Calculated properties

| Compound | Space group | Theory | Remark | Formation energy referenced to the F-43m phases of CdO and CdS [meV atom⁻¹] |
|---|---|---|---|---|
| Cd2SO | P-4m2 | r2SCAN | doubtful: it includes the strain energy of another functional's geometry | 56.32 |